{"compound": "tetragonal Cu3SnS4", "method": "r2SCAN meta-GGA", "density of states at the Fermi energy [per eV per atom]": 0.48}
{"compound": "LaMgCu2Zn", "space_group": "I-4m2", "method": "r2SCAN meta-GGA", "density of states at the Fermi energy [per eV per atom]": 0.64}
{"compound": "TaPd2Au2", "space_group": "C2/m", "method": "r2SCAN meta-GGA", "density of states at the Fermi energy [per eV per atom]": 0.31}
{"compound": "Ca2YbCu2O4Cl2", "space_group": "I4/mmm", "method": "r2SCAN+U", "density of states at the Fermi energy [per eV per atom]": 0.53}
{"compound": "Ni6SiTe2", "space_group": "I4mm", "method": "r2SCAN meta-GGA", "density of states at the Fermi energy [per eV per atom]": 0.55}
{"compound": "Ta3Fe4Ga", "space_group": "R-3m", "method": "r2SCAN meta-GGA", "density of states at the Fermi energy [per eV per atom]": 0.40}
{"compound": "PuCo2Si2", "space_group": "I4/mmm", "method": "r2SCAN meta-GGA", "density of states at the Fermi energy [per eV per atom]": 0.28}
{"compound": "Rh5Ir4Zn", "space_group": "P4/mmm", "method": "r2SCAN meta-GGA", "density of states at the Fermi energy [per eV per atom]": 1.04}
{"compound": "SrMgPt2Ga", "space_group": "I-4m2", "method": "r2SCAN meta-GGA", "density of states at the Fermi energy [per eV per atom]": 0.40}
{"compound": "SrIn6", "space_group": "P4/nbm", "method": "r2SCAN meta-GGA", "density of states at the Fermi energy [per eV per atom]": 0.35}
{"compound": "La3MgC", "space_group": "C2/m", "method": "r2SCAN meta-GGA", "density of states at the Fermi energy [per eV per atom]": 0.86}
{"compound": "La2In2Sn", "space_group": "Cmcm", "method": "r2SCAN meta-GGA", "density of states at the Fermi energy [per eV per atom]": 0.50}